DFT results

Compound  Space group  Case  Functional  Remark  Average DOS within approximately ±0.2 eV of the Fermi level [states/eV per atom]
ordered Sn1.5Ge0.5C  I-4m2, tetragonal  ε = +1.5% along [110], all other strain components zero  GGA-PBE  doubtful  0.119
TiSSe  P-3m1  -  SCAN  -  0.217